amorphous In-Ga-Zn-O (In:Ga:Zn = 3:1:2), O atom (neighbours Ga at 1.85 Å (which has 4 O), In at 2.11 Å (5 O), In at 2.13 Å (6 O)), quenched structure 4, no defects by LAK ΔSCF on r²SCAN geometries (remark: not checked against measurements; a learned potential made the glass) => core-level O 1s binding-energy shift (relative to its element's mean in the defect-free film) -0.17 eV